Within DFT-HSE06, a neutral vacancy on the scandium sublattice (VSc) in Sc4MoAl3 (I4/mmm) (32-atom cell) is found to have an electronic density of states near the Fermi level (within about 0.4 eV) of 0.463 states/eV per atom.

Within OFR2, IrCu2 (P-3m1) is found to have an electronic density of states near the Fermi level (within about 0.4 eV) of 0.681 states/eV per atom.

Within DFT (LDA), La3FeAl3Si2 (P31m) is found to have an electronic density of states near the Fermi level (within about 0.4 eV) of 0.570 states/eV per atom.

Within DFT-PBEsol, a neutral native platinum interstitial (Pt_i) in Y2Pt6P (C2/m) (36-atom cell) is found to have an electronic density of states near the Fermi level (within about 0.4 eV) of 0.393 states/eV per atom.

Within PBEsol+SOC, a substitutional indium impurity at the platinum site (InPt) in L10 CoPt (P4/mmm) (25% In) is found to have an electronic density of states near the Fermi level (within about 0.4 eV) of 1.353 states/eV per atom, a net spin magnetisation per cell of 7.228 Bohr magnetons, a maximum local spin moment of 1.659 Bohr magnetons and a largest orbital moment magnitude on any atom of 0.101 Bohr magnetons.

Ga substituting for B in TiB (Pnma) (6.25% Ga) was studied in DFT (LDA), where its electronic density of states near the Fermi level (within about 0.4 eV) equals 0.557 states/eV per atom.

A substitutional silver impurity at the rhodium site (AgRh) (next to 8 Cu and 4 Rh) in Rh3Cu4 (I4/mmm) (16.7% Ag) was studied in DFT-PBEsol, where its electronic density of states near the Fermi level (within about 0.4 eV) equals 0.780 states/eV per atom.

Ir7Rh (Fm-3m) was studied in r2SCAN+SOC, where its electronic density of states near the Fermi level (within about 0.4 eV) equals 0.978 states/eV per atom.

A substitutional yttrium impurity at the tantalum site (YTa) in beta-ditantalum nitride (1 in 18) was studied in r2SCAN+SOC, where its electronic density of states near the Fermi level (within about 0.4 eV) equals 0.287 states/eV per atom.

Within DFT-r2SCAN, neutral boron at an interstitial site (B_i) in Au5InGe (P4/mmm) (28-atom cell) is found to have an electronic density of states near the Fermi level (within about 0.4 eV) of 0.305 states/eV per atom.

Bi substituting for Nb in NbSe4 (C2/c) (1 in 6) was studied in DFT-r2SCAN, where its electronic density of states near the Fermi level (within about 0.4 eV) equals 0.237 states/eV per atom.

TmNiSb (F-43m) was studied in MS0, where its electronic density of states near the Fermi level (within about 0.4 eV) equals 1.617 states/eV per atom, its spin polarization near E_F equals -87.44 % and its maximum local spin moment equals 1.718 Bohr magnetons.

Within HISS, a neutral vacancy on the silicon sublattice (VSi) in Sc2Zn3Si (Fmmm) (36-atom cell) is found to have an electronic density of states near the Fermi level (within about 0.4 eV) of 0.426 states/eV per atom.

Within r2SCAN+SOC, Sc5Pd2As (Fmmm) is found to have an electronic density of states near the Fermi level (within about 0.4 eV) of 0.814 states/eV per atom.

A neutral Al-on-Sc antisite (next to 8 Al) in Sc4AgAl3 (Pmmm) (32-atom cell) was studied in rev-vdW-DF2, where its electronic density of states near the Fermi level (within about 0.4 eV) equals 0.701 states/eV per atom.

Within optPBE-vdW, a substitutional selenium impurity at the arsenic site (SeAs) in Al3N2As (I-4m2) (under -0.75% of biaxial strain in the (001) plane (on the ordered crystal's own axes), 20% Se) is found to have an electronic density of states near the Fermi level (within about 0.4 eV) of 0.106 states/eV per atom.

Within HSEsol, Ni2AgIn (P-6m2) is found to have an electronic density of states near the Fermi level (within about 0.4 eV) of 0.456 states/eV per atom.

Ca2La4As3N2 (I4/mmm) was studied in r2SCAN+rVV10, where its electronic density of states near the Fermi level (within about 0.4 eV) equals 0.222 states/eV per atom.

Ti2PtAl3 (P6_3/mmc) was studied in revTPSS, where its electronic density of states near the Fermi level (within about 0.4 eV) equals 0.844 states/eV per atom, its spin polarization near E_F equals -9.61 % and its maximum local spin moment equals 0.484 Bohr magnetons.

TaSn3S7Se (P3m1) was studied in HSE06+D3(BJ), where its electronic density of states near the Fermi level (within about 0.4 eV) equals 0.146 states/eV per atom.

A neutral vacancy on the iridium sublattice (VIr) (12-fold site) in Y2HfIr3 (P4/mmm) (24-atom cell) was studied in OFR2, where its electronic density of states near the Fermi level (within about 0.4 eV) equals 0.565 states/eV per atom.

Within r2SCAN-L, Mo substituting for Ti in Ti2GaC MAX phase (P63/mmc) (1 in 16) is found to have an electronic density of states near the Fermi level (within about 0.4 eV) of 0.389 states/eV per atom.

A substitutional phosphorus impurity at the arsenic site (PAs) (site 2 of 2) in Cs2Mo3As3 (P-6m2) (1 in 12) was studied in HSE12s, where its electronic density of states near the Fermi level (within about 0.4 eV) equals 0.341 states/eV per atom.

Au4AgCu2 (Pbam) was studied in MS-PBEl, where its electronic density of states near the Fermi level (within about 0.4 eV) equals 0.316 states/eV per atom.